Computed values

Q: What does RPA@PBEsol give for Co3CuAl4 in Pmmm, No. 47 (remark: doubtful: it includes the strain energy of another functional's geometry)?
A: The formation energy per atom is -0.41 eV atom⁻¹.

Q: What does DFT-PBEsol give for CuGaSi2O6 in R3, No. 146 ((0001) biaxial strain, ε = +2%)?
A: The strain energy per atom is 10.32 meV per atom and the half-trace of the in-plane stress tensor (compression negative) is 9.817 GPa.

Q: What does DFT (r2SCAN) give for TiCo2Sn in P4/mmm (-1% biaxial strain in the (001) plane)?
A: The lowest zone-center optical phonon frequency (negative if imaginary) is 137.8 1/cm.

Q: What does DFT-PBEsol give for HfFePd6 in P4/mmm, No. 123 (-2.4% equibiaxial strain in (001), other strain components zero)?
A: The near-Fermi-level density of states (DOS, window half-width ≈ 0.2 eV) is 0.510 states/eV per atom, the spin polarisation near the Fermi level is -21.19 %, the highest spin magnetic moment among all atomic sites is 3.293 μB, the magnetocrystalline anisotropy per atom (positive favours an easy axis over an easy plane) is 0.015 meV per atom, the MAE per unit volume (positive for easy-axis anisotropy) is 0.175 MJ/m³ and the local orbital moment on the most magnetic species is 0.079 μB.

Task: estimate the DFT (r2SCAN) result for Sc2VPO8 in I-4m2.
Answer: V/N 11.2 Å³/atom

Q: What does PET-OMat-S (machine-learned potential) give for CoCu in Amm2, No. 38?
A: The bulk modulus B_0 is 167 GPa.

Q: What does DFT-PBEsol give for RbKCu2C4 in P-4m2, No. 115 (remark: doubtful)?
A: The harmonic average of the effective mass of holes over crystal directions is 1.107 m0.

Task: estimate the PBEsol+DMFT result for HfTiMoPd in P4mm (+1.2% biaxial strain in the (001) plane).
Answer: largest persistent d-electron local moment in the paramagnet 0.105 μB, max. d-shell μ_inst 1.737 μB and quasi-particle mass in units of the bare band mass 1.109

Task: estimate the DFT (r2SCAN) result for InGaTe2 in P3m1, No. 156.
Answer: harmonic average of the effective mass of holes over crystal directions 0.216 m0

Task: estimate the DFT (r2SCAN) result for SrTiN2O8 in C2/c.
Answer: smallest first-neighbour distance of strontium 2.543 Å and longest Sr bond length in the first coordination shell 2.709 Å

Task: estimate the PET-OMat-S (machine-learned potential) result for YNi2Ge in P63/mmc (remark: without LO-TO splitting).
Answer: highest optical phonon frequency at Γ 237 1/cm

Q: What does SOGGA give for NiPtAgCuTi4 in Pmm2?
A: The V/N is 14.4 Å³/atom.

Task: estimate the DFT-PBEsol result for CdZn4S2Se3 in R3m, No. 160 (+2.4% equibiaxial strain in (0001), other strain components zero).
Answer: electron band mass 0.10 m0

Q: What does optB88-vdW give for BaCoGa6 in P4/mmm, No. 123?
A: The calculated band gap is 0.00 eV.

Q: What does mBEEF give for C15 ZrNi2?
A: The calculated band gap is 0.00 eV.

Task: estimate the hybrid DFT (HSE06) result for tetragonal perovskite potassium metaniobate ((110) biaxial strain, ε = -1%).
Answer: calculated direct gap E_g,dir 3.836 eV, strain energy per atom 2.166 meV per atom and half-trace of the in-plane stress tensor (compression negative) -2.363 GPa